Simulation summary

intermetallic TaIr3Al2 [P4/mmm] was studied in r2SCAN meta-GGA, where its bandgap calculated with spin–orbit coupling (SOC) equals 0.00 eV.
Within r2SCAN+rVV10, USe2Cl [Cmcm] is found to have a bandgap calculated with spin–orbit coupling (SOC) of 0.00 eV.
AcCI [C2/m] was studied in HSE06 hybrid DFT, where its bandgap calculated with spin–orbit coupling (SOC) equals 0.00 eV.
Within r2SCAN meta-GGA, TiTaRh2 [P4/mmm] is found to have a bandgap calculated with spin–orbit coupling (SOC) of 0.00 eV.
Within r2SCAN meta-GGA, NaReO2F2 [Cmcm] is found to have a bandgap calculated with spin–orbit coupling (SOC) of 0.00 eV.
Within r2SCAN meta-GGA, intermetallic PtGa5 [P2_1/m] is found to have a bandgap calculated with spin–orbit coupling (SOC) of 0.00 eV.
Within r2SCAN+rVV10, GeNb3Te6 [Pnma] is found to have a bandgap calculated with spin–orbit coupling (SOC) of 0.00 eV.
Within r2SCAN meta-GGA, Bi2PuO4Cl [P4/mmm] is found to have a bandgap calculated with spin–orbit coupling (SOC) of 0.00 eV.
the zirconium telluride ZrTe4 [P4/mcc] was studied in HSE06 hybrid DFT, where its bandgap calculated with spin–orbit coupling (SOC) equals 0.00 eV.
WNi5Rh2 [C2/m] was studied in r2SCAN meta-GGA, where its bandgap calculated with spin–orbit coupling (SOC) equals 0.00 eV.
Within r2SCAN+rVV10, intermetallic NaPbBi [Cmc2_1] is found to have a bandgap calculated with spin–orbit coupling (SOC) of 0.00 eV.
Within HSE06 hybrid DFT, Ag4Te3Se2 [C2/m] is found to have a bandgap calculated with spin–orbit coupling (SOC) of 0.00 eV.
Within r2SCAN meta-GGA, the hafnium nickel germanide Hf4NiGe [I422] is found to have a bandgap calculated with spin–orbit coupling (SOC) of 0.00 eV.
intermetallic NbPt6In [P4/mmm] was studied in r2SCAN meta-GGA, where its bandgap calculated with spin–orbit coupling (SOC) equals 0.00 eV.
Within r2SCAN meta-GGA, the lanthanum platinum germanide La2PtGe [P2_1/m] is found to have a bandgap calculated with spin–orbit coupling (SOC) of 0.00 eV.
intermetallic WIr2 [Cmcm] was studied in r2SCAN meta-GGA, where its bandgap calculated with spin–orbit coupling (SOC) equals 0.00 eV.
RaSr3Pd2O4F4 [P4mm] was studied in r2SCAN meta-GGA, where its bandgap calculated with spin–orbit coupling (SOC) equals 0.00 eV.
Sr2Sc2Bi2P [I4/mmm] was studied in r2SCAN+rVV10, where its bandgap calculated with spin–orbit coupling (SOC) equals 0.00 eV.
the mercury niobium chloride HgNbCl4 [P4/mcc] was studied in HSE06 hybrid DFT, where its bandgap calculated with spin–orbit coupling (SOC) equals 0.00 eV.
Within r2SCAN meta-GGA, intermetallic WMnIr2 [I4/mmm] is found to have a bandgap calculated with spin–orbit coupling (SOC) of 0.00 eV.
Within r2SCAN meta-GGA, Sc2Zr2CBi2 [I4/mmm] is found to have a bandgap calculated with spin–orbit coupling (SOC) of 0.00 eV.
the barium cerium uranium arsenide Ba3Ce2UAs6 [C2/m] was studied in r2SCAN+rVV10, where its bandgap calculated with spin–orbit coupling (SOC) equals 0.00 eV.
Hg2TeS [I-42d] was studied in r2SCAN+rVV10, where its bandgap calculated with spin–orbit coupling (SOC) equals 0.00 eV.
Within r2SCAN meta-GGA, intermetallic Cr2RhPt [I-4m2] is found to have a bandgap calculated with spin–orbit coupling (SOC) of 0.00 eV.
Within r2SCAN+rVV10, intermetallic In4Sn2Bi5 [C2/m] is found to have a bandgap calculated with spin–orbit coupling (SOC) of 0.00 eV.
intermetallic La8CoPdPt2 [P2/m] was studied in r2SCAN meta-GGA, where its bandgap calculated with spin–orbit coupling (SOC) equals 0.00 eV.
the lanthanum bismuth antimonide La2BiSb [R-3m] was studied in r2SCAN+rVV10, where its bandgap calculated with spin–orbit coupling (SOC) equals 0.00 eV.
Within r2SCAN meta-GGA, K4AtO6 [R-3c] is found to have a bandgap calculated with spin–orbit coupling (SOC) of 0.00 eV.
Within r2SCAN meta-GGA, the calcium iridium germanide CaIrGe [P4/nmm] is found to have a bandgap calculated with spin–orbit coupling (SOC) of 0.00 eV.
Within HSE06 hybrid DFT, Tl4ErY3S8 [R-3m] (remark: 4f levels left out) is found to have a bandgap calculated with spin–orbit coupling (SOC) of 1.87 eV.
the hafnium nickel silicide HfNi2Si2 [P4/nmm] was studied in r2SCAN meta-GGA, where its bandgap calculated with spin–orbit coupling (SOC) equals 0.00 eV.
Within r2SCAN meta-GGA, intermetallic Ca2Rh3AuSn4 [P-4m2] is found to have a bandgap calculated with spin–orbit coupling (SOC) of 0.00 eV.